First-principles data

a TiTaGe₂Si₂(100) slab (space group C2) (film thickness 6.4 Å) was studied in DFT (PBEsol), where its electronic DOS in a window of about ±0.2 eV centered on the Fermi energy equals 0.551 states/eV per atom.

Within DFT (PBEsol), a beta-LiAsSe₂(010) slab (film thickness 8.1 Å) is found to have an ionisation energy of 5.32 eV.

A two-dimensional crystal of TaS₂ was studied in HSE06 hybrid DFT, where its calculated E_g equals 0.00 eV.

Within HSEsol, a two-dimensional crystal of 1T-Sc₂CCl₂ (space group P3̄m1) (number of layers: 1) is found to have a calculated minimum direct band gap of 2.019 eV.

a TiPdSi₂(100) slab (space group Pmn2₁) (film thickness 3.9 Å) was studied in optB88-vdW, where its work function φ equals 4.70 eV.

Ga substituting for Ni in PtNiAl3 (space group P3m1) (1 in 6) was studied in DFT (PBEsol) (remark: doubtful), where its energy of substitution equals 1.61 eV.

Within DFT (PBE), a neutral Ti vacancy in MnTiO3 (space group R3c) (40-atom cell, from the pure elements) is found to have an E_f of 5.66 eV.

Within PET-OMat-S+D3(BJ) (machine-learned potential), Sb₄S₃SeTe₂ (space group Pm) is found to have a formation energy of -0.23 eV atom⁻¹.

Li₈BC₇ (space group Fmm2) (small pair separation) was studied in PBE0@PBE, where its calculated widest DOS gap near the Fermi level E_F equals 2.390 eV, its calculated E_gap (HOMO-LUMO) equals 2.390 eV, its net spin magnetic moment per cell equals 2 Bohr magnetons and its maximum site-projected spin moment equals 0.177 Bohr magnetons.

Within TPSS, Pd₂PtAu₂Ag (space group Amm2) is found to have an electronic DOS in a window of about ±0.4 eV centered on the Fermi energy of 0.573 states/eV per atom.

rucklidgeite (PbBi2Te4) (space group R-3m) was studied in optB86b-vdW, where its calculated minimum direct band gap equals 0.574 eV.

a Ta₂O₅(010) slab (space group Cmmm) (film thickness 6.5 Å) was studied in DFT (PBEsol), where its CBM depth below vacuum equals 3.73 eV. As measured, Ta2O5 (phase not stated) has an electron affinity of 3.3 eV.

Within DFT (PBEsol), Ti substituting for Lu in cubic LuH₂ (1 of 8 replaced) is found to have an energy of substitution of 0.98 eV.

Within PBE+D3(BJ), a two-dimensional crystal of alpha-PtO₂ (space group P3̄m1) (3L) is found to have a cleavage energy E_cl of 0.49 J/m2.

Within DFT (PBE), a TiN(001) slab (film thickness 6.4 Å) is found to have a work function φ of 2.90 eV. In experiments on TiN (Fm-3m), the work function is 4.6 eV.

Within PBE+D3(BJ), In₃Ga₂P₂As₃ (space group Imm2) is found to have a formation energy of -0.23 eV atom⁻¹.